Computed values

## β-Si₃N₄(0001) surface with 6.0 NH₂/nm² and 6.0 NH/nm², reaction N-SiH(NMe2)2* + N → N-SiH(NMe2)(NMeCH2)* + NH (hydrogen abstraction by a radical; following N-H* + SiH(NMe2)3 → N-SiH(NMe2)2* + HNMe2; the grafted Si is bonded to one NH of the surface), simulation box cross-sectional area: 1.50 nm2
transition-state theory on RPBE//r²SCAN+rVV10 results
remark: not checked against measurements
log10 of the barrier-crossing rate in s⁻¹ per vacant site from the gas phase at 100 °C and 1 Torr: 0.7
log10 of the barrier-crossing rate in s⁻¹ per vacant site from the gas phase at 200 °C and 1 Torr: 1.6
log10 of the barrier-crossing rate in s⁻¹ per vacant site from the gas phase at 300 °C and 1 Torr: 2.2
log10 of the barrier-crossing rate in s⁻¹ per vacant site from the gas phase at 400 °C and 1 Torr: 2.6

## AlN(10-10) (clean surface), F atom (bonded to Al of the surface) of reacted F2 (split into 2 × F (on Al)), at a coverage of 1.08/nm²
r²SCAN ΔSCF on r²SCAN+rVV10 geometries results
remark: its lab check passed, but had no case like this; other products may be lower
F 1s binding energy (referenced to the vacuum level of the adsorbate-free surface, calibrated to one measured line): 689.23 eV

## amorphous ternary oxide containing gallium and zinc in a mole ratio of 2 to 1, H atom (neighbours Ga at 1.62 Å (which has 4 O), Zn at 1.93 Å (4 O); nearest O at 2.43 and 2.44 Å) at an O vacancy holding two H (charge 0; as two H on metals; the missing O was bonded to 2 Ga and 2 Zn; nearest metals Ga at 2.2 Å, Ga at 2.4 Å, Zn at 2.5 Å, Zn at 2.6 Å and Ga at 3.6 Å)
DFT (r2SCAN) results
remark: such values missed their lab check, which had only other elements; a learned potential made the glass
²H quadrupole coupling constant C_Q: 0.067 MHz
η_Q: 0.23

## an O vacancy with added N near the interface of La-doped HfO2/SiO2 on Si(001), 0.2 Å into the amorphous HfO2 from interface 2, the first interface of SiO2 with HfO2
TASK results
remark: one site in one model; shallow levels aren't counted
Fermi-level-independent charge state within the band gap of Si: -1 e

## reaction Rh(MeCp)(chd)* → Rh(cyclo[C(CH2)CHCHCHCH])(chd)* + H* on Rh(111) precovered with 10.2 H per nm², 1.57 nm² cell, chd: 1,3-cyclohexadiene
RPBE//rev-vdW-DF2 results
change in transition-state energy from the clean surface, with both energies relative to the gas: 0.25 eV

## Al₄Sb₃As (P-43m, cubic), H_As center, ordered alloy, under the most favorable growth conditions for the defect, Δμ_H = -0.71 eV and Δμ_As = -1.22 eV relative to the elemental phases
r²SCAN+rVV10 with HSE06 band edges results
remark: not checked against measurements
formation energy in the +2 charge state with the Fermi level at the valence band maximum: 2.29 eV
formation energy in the +1 charge state with the Fermi level at the valence band maximum: 3.02 eV
formation energy in the 0 charge state with the Fermi level at the valence band maximum: 3.29 eV
formation energy in the -1 charge state with the Fermi level at the valence band maximum: 4.37 eV
formation energy in the -2 charge state with the Fermi level at the valence band maximum: 5.55 eV
formation energy (E_F = E_g/2): 3.29 eV

## amorphous In-Zn oxide (In:Zn = 1:5), O atom (bonded to 1 In and 3 Zn; 3.95 Å from the defect) at an O vacancy holding two H (charge +2; as one H on metal and a hydroxyl; the missing O was bonded to 4 Zn; nearest metals Zn at 1.9 Å, Zn at 2.0 Å, Zn at 2.2 Å, Zn at 2.4 Å and Zn at 2.7 Å)
DFT (r2SCAN) results
remark: not checked against measurements; a learned potential made the glass; without the cell's charged background, about 0.2 eV higher per unit of positive charge; with the core hole its sign may differ
initial-state oxygen 1s core-electron binding energy minus its mean value in the film without defects: -0.04 eV
initial-state O 1s core-level binding energy shift relative to the same atom in the defect-free structure: -0.02 eV

## alpha-quartz silicon dioxide (P3₂21, trigonal), Ag_Si center, spin-polarized, total moment 0 μB at charge state -1 and 1 μB at charge state -2
HISS results
remark: this method missed its lab check
(−/2−) defect level above the top of the valence band: 5.13 eV
(−/2−) defect level below the bottom of the conduction band: 3.84 eV

## ZrO₂ (polar orthorhombic, Pca2_1) with Sc on 6.25% of cation sites and O-site vacancies of which 1.56% of O sites are compensating and 3.12% uncompensated, σ = 0, one Zr₃₀Sc₂O₆₁ SQS supercell, coherent polarization reversal with polar/spacer layer exchange
DFT (r2SCAN) results
remark: not checked against measurements
energy of the switched state relative to the initial state, with the dopant sites unchanged: 19.3 meV per formula unit

## amorphous GeSe2, reaction Se-Se + HBr → Se-Br + H-Se of one molecule with one Se-Se bond, at one 2.41 Å bond picked for a low transition state, with the attacked Se bonded to 1 Ge and 1 Se, and the leaving Se to 1 Ge and 1 Se at an angle of 86° to the bond
PBE0-D3(BJ) on r²SCAN+rVV10 geometries results
remark: the same calculation in r2SCAN+rVV10 missed its lab check on reaction energies; a learned potential made the glass
energy change on reaction, starting from the free gas and the gas-free glass (negative when favoured): 0.47 eV

## single Al adatom at a B-type step on Al(111) with Ag in every other edge site
transition-state theory on r²SCAN+rVV10 results
remark: this method missed its lab check on barriers; the adatom is metastable, as it's lower once it enters or rearranges the surface; the added element's arrangement is assumed
jump rate per path parallel to the step at its foot, 25 °C: 1.4e+06 s⁻¹
jump rate per path parallel to the step at its foot, 100 °C: 2.8e+07 s⁻¹
jump rate per path parallel to the step at its foot, 250 °C: 8.1e+08 s⁻¹
jump rate per path parallel to the step at its foot, 400 °C: 5.3e+09 s⁻¹

## reaction Al(iPr-amd)(C2H5)* → Al(iPr-amd)* + C2H5* on Al/Cu-terminated θ-CuAl2(101), iPr-amd: N,N'-diisopropylacetamidinate
rev-vdW-DF2 results
remark: this method puts whole depositions too far uphill
reaction energy relative to isolated adsorbed species, without coadsorbate interactions: 0.31 eV